{"formula": "Mg4Pt2InAl", "sg": "P-6m2", "xc": "DFT-HSE06", "DOS within ~0.4 eV of EF [states/eV per atom]": 0.250}
{"formula": "TaW2SnS8", "sg": "Cm", "xc": "DFT (LDA)", "DOS within ~0.4 eV of EF [states/eV per atom]": 0.314}
{"formula": "(10-11) MgRh2Bi4 surface", "sg": "R-3m", "case": "11.6-Å-thick slab", "xc": "rev-vdW-DF2", "remark": "doubtful: it includes the strain energy of another functional's geometry", "surface energy σ [J/m²]": 0.76}
{"formula": "L12 trinickel aluminide", "case": "Pb(Ni), 4.17% Pb substitution", "xc": "SCAN+rVV10", "DOS within ~0.4 eV of EF [states/eV per atom]": 0.612, "DOS spin polarization near EF [%]": -34.46, "cell spin magnetic moment [μ_B]": 4.119, "maximum atom-resolved spin moment [μ_B]": 0.377}